Computed values

Calculations on B bound to the Si vacancy in orthorhombic SiTi (space group Pnma) (vacancy creation plus B insertion beside 2 Si and 7 Ti, B2H6 dissociating to supply B and give off H2, removed Si at the pure element's chemical potential) with r2SCAN (remark: not checked against measurements) yield an energy of solution ΔE_sol (ZPE not included) of 0.65 eV and a zero-point-corrected energy of solution ΔE_sol of 0.29 eV.
Calculations on the gas-phase reaction ZnBr2 + H2S → ZnBr(SH) + HBr with r2SCAN-D4//PBE0-D3(BJ) (remark: not checked against measurements; the saddle lies below the separated products; the barrier from the reactants' complex may be much higher) yield a single-step enthalpy barrier at 298 K from separated reactants of 22.0 kJ/mol.
Calculations on a 4-layer stack of H-MoTe2 in AbA BaB AcA CaC stacking (site order: bottom to top, uppercase = anion) with r2SCAN+rVV10 yield a van der Waals gap between the facing atomic planes of layers 1 and 2 from the bottom of 3.529 Å, a van der Waals gap between the facing atomic planes of layers 2 and 3 from the bottom of 3.567 Å and a van der Waals gap between the facing atomic planes of layers 3 and 4 from the bottom of 3.528 Å.
Calculations on the gas-phase dissociative electron attachment e⁻ + GeHCl → GeH⁻ + Cl with B2GP-PLYP-D3(BJ)//ωB97X-D3(BJ) (remark: not checked against measurements) yield a thermodynamic threshold energy at 0 K of 2.92 eV.
Calculations on the elementary step TiCl* + H* → Ti* + HCl* on Al3Ti(110) with Al termination with RPBE//rev-vdW-DF2 (remark: this method puts whole depositions too far uphill) yield a reaction energy E_rxn, non-interacting separate adsorbates of 2.15 eV.
Calculations on the GaN(10-10)-supported Ta_3 cluster (bare support) (lowest total energy among the structures sampled, no cluster-surface reaction) with r2SCAN+rVV10 (remark: this method missed its lab check; rests on an intact structure that is metastable against reacting with the surface; the flat form isn't level) yield a per-atom dissociation energy of the supported cluster into isolated adatoms of 0.08 eV, an energy to remove one atom from the cluster as an isolated adatom of 0.78 eV, a formation energy per atom relative to the bulk metal of 2.11 eV and an energy released per atom on forming the adsorbed cluster from free gas-phase atoms (positive if exothermic) of 6.20 eV.
Calculations on the gas-phase reaction Be(OEt)2 → Be(OH)(OEt) + C2H4 with PBE0-D3(BJ) yield a modulus of the imaginary harmonic frequency of the transition structure of 1972 cm^-1, a C-H distance of the breaking bond at the TS of 1.404 Å, an O-C distance of the breaking bond at the TS of 1.858 Å and a r‡(O···H), forming of 1.251 Å.
With r2SCAN-D4/SMD//B3LYP-D4, we obtain for the aqueous cleavage of the Si-Si bond of SiH3-SiH3 (a cluster model of silicon) by water (helped by ethylenediamine) (1 M etchant, 3 more waters treated explicitly, associative channel) (remark: this method missed its lab check) an effective activation Gibbs energy at 25 °C (maximum rise above the lowest preceding minimum, reactants included) of 68.9 kJ/mol and a log10 of the Eyring rate constant per bond (s⁻¹) at 25 °C and 1 M etchant of 0.7.
With r2SCAN+rVV10, we obtain for layered hexagonal AlN co-doped with 4.17 cat% Mg and 2.08 cat% V, held flat (0 GPa, Al45Mg2VN48 quasirandom supercell, single configuration) an effective CN of N of 4.7 and a mean bond length around N of 1.948 Å.
With LDA, we obtain for orthorhombic Pca2_1 ZrO2 with Y and Ge on 12.5% and 6.25% of the cation sites and compensating V_O on 3.12% of the O sites (stress-free, one Zr26Y4Ge2O62 SQS, monodomain, 1 = long axis, 3 = polarization direction with fluorite as the nonpolar reference) (remark: not checked against measurements; the polar phase is strongly distorted) a piezoelectric strain coefficient d31 of 9.2 pm/V, a piezoelectric strain coefficient d32 of -3.4 pm/V, a piezoelectric strain coefficient d15 of 3.3 pm/V and a piezoelectric strain coefficient d24 of 14.3 pm/V.
Calculations on MoCp2 adsorbed on Mo(111) with rev-vdW-DF2 yield a net Bader charge of the adsorbate of -1.19 e, a ΔΦ_ads at an area of 1.55 nm² per adsorbate of -0.56 eV and a highest harmonic vibrational frequency of the adsorbate of 3135 cm^-1.
Calculations on Ir on Si's site in diamond cubic Si (space group Fd-3m) (charge 0, spin 1/2, about C3v symmetry, nucleus: Ir with 4 Si at 2.31 to 2.34 Å, part of the defect and with the most spin) with DD-PBE0 on HSE06 geometries yield a net unpaired spin inside the atomic Voronoi polyhedron of 0.222 electrons.
With HSE06, we obtain for Re on Ga's site in InGaZnO4 (space group P2/m) (with its cations ordered, net spin 1 μB at charge +3 and 2 μB at charge +2) (remark: such values missed their lab check) a lattice relaxation energy in charge state +3, starting from the relaxed structure of charge state +2 of 0.97 eV, an electron–phonon coupling strength (Huang–Rhys factor) in charge state +3, from the geometry of charge state +2 of 23, an effective phonon energy at charge +3, +3/+2 configuration coordinate of 37 meV, a lattice relaxation energy in charge state +2, starting from the relaxed structure of charge state +3 of 1.02 eV, an electron–phonon coupling strength (Huang–Rhys factor) in charge state +2, from the geometry of charge state +3 of 24 and an effective phonon energy at charge +2, +3/+2 configuration coordinate of 37 meV.
Calculations on a surface Hf atom (bonded to 7 O; 2.6 Å below the adsorbate-free surface's top heavy atom) beside intact adsorbed HfCp(NMe2)3 on am-HfO2 with a surface OH concentration of 6.7 per nm² (at a coverage of 0.84/nm²) with r2SCAN on r2SCAN+rVV10 geometries (remark: one small patch, and a learned potential made the glass; at best metastable, as a reacted form is lower; a bond of the surface opens) yield a Bader effective charge of hafnium in the ground state of 2.65 e and a Hf Bader charge (core-hole state, incl. hole charge) of 2.80 e.
Calculations on an O atom (of a hydroxyl; neighbours Zn at 2.03 Å (which has 4 O), In at 2.16 Å (5 O), In at 2.41 Å (6 O); H at 1.019 Å; 1.02 Å from the defect) at interstitial H (charge +1; as a hydroxyl; nearest metals Zn at 2.4 Å, Zn at 2.4 Å, In at 2.7 Å, In at 2.8 Å and In at 2.8 Å) in amorphous In-Ga-Zn oxide (In:Ga:Zn = 2:1:3) with r2SCAN (remark: not checked against measurements; a learned potential made the glass; without the cell's charged background, about 0.2 eV higher per unit of positive charge; with the core hole its sign may differ) yield an initial-state chemical shift of the O 1s binding energy from its mean in the defect-free film of 0.40 eV and a ΔEB(O 1s, initial state) with respect to the same site in the defect-free cell of 0.85 eV.
Calculations on the etch step (*N)SiF3 + HF(g) + NH3(g) → *NH + NH3(g) + SiF4(g) (HF breaking the last Si-N back bond, with NH3 as the proton's relay; once the site has reacted with 2 HF; the site also has a dative bond to *NH2) on a-Si3N4 surface at coverages of 4.3 nm⁻² for NH2 and 4.3 nm⁻² for NH (Si site, nearest neighbors before the step: F 1.61 Å, F 1.61 Å, F 1.63 Å, N 1.73 Å, N 2.15 Å, bond broken: 1.73 Å, cell area: 1.16 nm²) with HSE06-D3(BJ)//r2SCAN+rVV10 (remark: not checked against measurements; its edge-sharing tetrahedra may be unusually reactive; one patch of a glass that a learned potential made; one site of one small amorphous model; the by-product is still bonded; the surface is metastable, as it has a lower form) yield a ΔE (separated reactants → adsorbed products) of -1.33 eV and a combined desorption energy of the two volatile products of 0.94 eV.
Calculations on the Al_Zr–H_i complex in monoclinic O2Zr (space group P21/c) (charge -2, C1 symmetry, local vibrational mode: the highest of 3) with HSE06 at r2SCAN's lattice yield a harmonic vibrational frequency (72-site supercell, single k-point) of 1507 cm^-1.
Calculations on Ga_As in zinc blende AsGa (space group F-43m) (charge -2, atom: Ga with 4 Ga at 2.36 Å, part of the defect) with r2SCAN yield a ground-state partial charge on gallium from Bader analysis of -0.05 e and a defect-induced change in the Bader charge on gallium of -0.72 e.
Calculations on the gas-phase reaction BiCl2(NHtBu) → BiCl2 + NHtBu with ωB97M(2)//PBE0-D3(BJ) (remark: not checked against measurements) yield a bond dissociation energy at 298 K (as an enthalpy) of 227.5 kJ/mol.
Calculations on the gas-phase dissociative electron attachment e⁻ + SnF4(OMe2) → SnF4⁻ + Me2O with PBE0-D3(BJ)//ωB97X-D3(BJ) (remark: not checked against measurements) yield a thermodynamic threshold energy at 0 K of -1.66 eV.
Calculations on Al_B in c-BN (neutral, defect concentration 1 × 10²⁰ cm⁻³) with r2SCAN + T-matrix and Boltzmann transport (remark: this method missed its lab check) yield a lattice thermal conductivity κL at 300 K for a boundary mean free path of 20 nm of 56.7 W/mK, a lattice thermal conductivity κL at 300 K for a boundary mean free path of 100 nm of 140 W/mK and a lattice thermal conductivity κL at 300 K for a boundary mean free path of 1000 nm of 268 W/mK.
With r2SCAN+rVV10, we obtain for free-standing monolayer 1H-MoS2 with a 21.8°, S-S-bonded 5-7 tilt boundary and one adsorbed Al atom (remark: this method missed its lab check) an adsorption energy at the most stable site, relative to the isolated atom (positive = bound) of 4.17 eV, a relative energy of the deepest site (zero: Al atom in its bulk) of -0.43 eV and an energy relative to an adatom on the pristine sheet at its deepest site of -2.59 eV.
With r2SCAN, we obtain for Cl bound to the Zr vacancy in cubic NZr (space group Fm-3m) (Cl coordinated by 6 N and 4 Zr) (remark: not checked against measurements; the small cell strains the interstitial, raising its energy) a binding energy Eb between the vacancy and the Cl interstitial (zero-point vibrations omitted, positive if binding is favourable) of 3.42 eV and an E_bind(Cl_i–vacancy) incl. ZPE (attraction positive) of 3.44 eV.
With r2SCAN, we obtain for P replacing Si at the (114)[1-10] STGB in C11b MoSi2 (solute concentration at the boundary of 1 atom/0.81 nm²) (remark: not checked against measurements; the host has moments that may be an artifact; the fracture surfaces are metastable) an effect of solute on work of separation, per solute atom, Rice-Wang (positive = cohesion-enhancing, negative = embrittling), ground-state solute site on either fracture surface of -0.49 eV, a change in work of separation per unit area (solute at its most stable site on either fracture surface) of -0.10 J m⁻² and a ΔE_seg,surf vs substitutional site in bulk MoSi2, most stable site on either fracture surface, negative if bound of -0.93 eV.
Calculations on the addition reaction MoO2I2 + SiH4 → MoO(SiH3)(OH)I2 in the gas phase with PW6B95-D3(BJ)//ωB97X-D3(BJ) (remark: not checked against measurements) yield a 298 K activation enthalpy for the singlet channel measured from the separated-reactant asymptote of 164.5 kJ/mol.
Calculations on the 11 non-hydroxyl O atoms (those within 4 Å of the defect) at interstitial H (charge +1; as a hydroxyl; nearest metals Zn at 2.4 Å, Zn at 2.5 Å, Zn at 2.7 Å, Ga at 3.1 Å and Ga at 3.1 Å) in amorphous In-Ga-Zn oxide (In:Ga:Zn = 1:2:1) with r2SCAN (remark: not checked against measurements; a learned potential made the glass; without the cell's charged background, about 0.2 eV higher per unit of positive charge) yield a site-averaged initial-state O 1s CLBE shift relative to the same sites without the defect of 0.10 eV.
With ωB97M-V//r2SCAN+rVV10, we obtain for OH on fluorinated α-Al2O3(0001) with 15.3 bridging F/nm² (molecularly adsorbed at 0.73 per nm²) (remark: not checked against measurements) an E_ads (negative for stable adsorption) of -0.12 eV.
With r2SCAN+rVV10//rev-vdW-DF2, we obtain for CH2CHCHCCHCH(ads) → CHCHCCHCH(ads) + CH2(ads) on Cu(111) (remark: not checked against measurements) a reaction energy E_rxn, non-interacting separate adsorbates of 1.21 eV.
Calculations on a Ga atom (neighbours O at 1.85, 1.88 and 1.93 Å; H at 2.05 Å; nearest metal Ga at 3.09 Å; 1.83 Å from the defect) with the most spin in its sphere at an O vacancy holding one H (charge 0; as H on metal; the missing O was bonded to 3 Ga; nearest metals Ga at 1.8 Å, Ga at 2.2 Å, Ga at 2.2 Å, Ga at 3.0 Å and Ga at 3.2 Å) in Ga2O3 in the amorphous phase with HSE06 on r2SCAN geometries (remark: a learned potential made the glass; this form is never the stable one in HSE06) yield a s-projected atomic spin population (PAW sphere) of 0.208 electrons, a p-projected spin density integrated over the atomic PAW sphere of 0.115 electrons and a l = 2 spin population in the atom's PAW augmentation sphere of -0.002 electrons.
Calculations on the Cu_Ir–Va_Ir complex in face-centered cubic Ir (in the lowest-energy configuration along its migration path) with RPBE (remark: a rival form or path lies close; the same calculation in PBEsol missed its lab check) yield a relaxation volume ΔV_rel of -6.6 Å³.
Calculations on the reaction Mo(CO)5* + H2 → Mo(CO)4(H2)* + CO on TiN(111), with a full layer of O in the places of the next N, and H on one O in three, carrying the product of Mo(CO)6 → Mo(CO)5* + CO (0.93 nm² of surface per supercell) with rev-vdW-DF2//r2SCAN+rVV10 (remark: not checked against measurements; the precursor's own reaction is doubtful) yield an adsorbed-product state energy with respect to the isolated reactants of 0.78 eV, an E(separated products) − E(separated reactants) of 1.05 eV and a ΔE_des (gaseous product) of 0.27 eV.
Calculations on an O atom (neighbours Ga at 1.87 Å (which has 4 O), Zn at 1.90 Å (4 O), Zn at 1.95 Å (4 O), Zn at 2.21 Å (4 O)) in amorphous multicomponent oxide with In, Ga and Zn cations in a mole ratio of 1:3:6 (defect-free quenched configuration #3, spectral broadening 1 eV, measured ZnO peak used as the energy calibration standard) with r2SCAN with a full core hole (remark: such values missed their lab check; a learned potential made the glass) yield an oxygen K-edge XAS onset (0.25 Mb cross-section threshold) of 532.86 eV, a spectral centroid Ec of the oxygen K-edge absorption in the range 528 to 548 eV of 538.58 eV, a photon energy of the 1st of 3 absorption maxima at the oxygen K edge of 534.6 eV, an O K-edge absorption peak energy (2nd of 3 peaks) of 537.4 eV and an E_peak (O K-edge absorption, peak 3 of 3) of 543.5 eV.